Calculated properties

When glassy Te0.59Se0.3Si0.11 is calculated with r2SCAN+rVV10 (remark: a learned potential made the glass), the density is 4.962 g/cm³, the Young's modulus is 16.3 GPa, the mean coordination is 2.33, the mean bond length is 2.591 Å and the formation energy is -0.0397 eV/atom. We ran r2SCAN with HSE06's shift on glassy Sn0.55In0.29Al0.16O1.77 (remark: a learned potential made the glass) and found that its computed Tauc gap is 2.50 eV and its refractive index at 633 nm is 2.017. When Ta₂₁.₄Te₈.₃O₇₀.₂ glass is calculated with r2SCAN with HSE06's shift (remark: a learned potential made the glass), the computed Tauc gap is 4.25 eV and the refractive index at 633 nm is 2.124. When amorphous Ge28As23Se35Te14 is calculated with r2SCAN with HSE06's shift (remark: a learned potential made the glass), the refractive index at 1550 nm is 3.413.